Q: What does HSE give for N(O) in monoclinic ZrO2 (P2_1/c, no. 14) (3-fold Zr-coordinated O site, mean distance 2.09 Å, total magnetic moment 1 μB for q = 0 and 0 μB for q = -1, metastable configuration for q = -1) (remark: one charge is never the lowest (negative U); the host also self-traps holes; such barriers missed their lab check, and real ones can be far lower)?
A: The classical hole capture barrier at charge -1 from the configuration coordinate diagram is 0.20 eV and the Marcus barrier for hole capture in charge state -1 is 0.17 eV.